Simulation summary

## LuBa2Cu3O6 (P4/mmm), -0.8% biaxial strain in the (001) plane
DFT (PBEsol) results
remark: doubtful: the average over energy may be far from the value at the Fermi level itself, and can even change the other way
density of states N(E) averaged over approximately E_F ± 0.4 eV: 0.360 states/eV per atom